Simulation summary

With rev-vdW-DF2, we obtain for CH₃CH₂C adsorbed on Ni-terminated δ-Ni₂Si(100) (axes b < a < c) a minimum adsorbate–surface C–Ni distance of 1.89 Å, a minimum adsorbate–surface C–Si distance of 1.90 Å, a minimum adsorbate–surface H–Ni distance of 1.81 Å, a longest intra-adsorbate C-C bond length of 1.53 Å and a longest intra-adsorbate C-H bond length of 1.17 Å.

Calculations on trifluoroacetylacetone (enol) adsorbed on bare NiSi(010), in the setting Pnma, whose b is the shortest axis (coverage 0.89 per nm², intact) with r2SCAN+rVV10 (remark: the thin slab distorts; the surface is metastable, as it has a lower form) yield a shortest C-Ni bond length between adsorbate and surface of 2.05 Å, a shortest C-Si bond length between adsorbate and surface of 2.08 Å and a shortest O-Si bond length between adsorbate and surface of 1.71 Å.

Calculations on CH₃CH(CH₃)NCH₂ adsorbed on the Ni(111) surface with rev-vdW-DF2 yield a minimum adsorbate–surface C–Ni distance of 1.94 Å, a minimum adsorbate–surface N–Ni distance of 1.92 Å, a longest intra-adsorbate C-N bond length of 1.49 Å and a d(C–C) in the adsorbate of 1.53 Å.

With vdW-DF2, we obtain for W(CO)6 adsorbed on bare NiAl(110) (coverage 1.08 per nm², intact) (remark: at best metastable, as a reacted form is lower in r2SCAN+rVV10) a shortest C-Ni bond length between adsorbate and surface of 1.92 Å.